Simulation summary

Task: estimate the mBEEF result for KLi2F3 (Immm).
Answer: volume per atom 11.5 Å³/atom

Q: What does HSEsol give for AuInS2 (P-4m2)?
A: The volume per atom is 23.4 Å³/atom.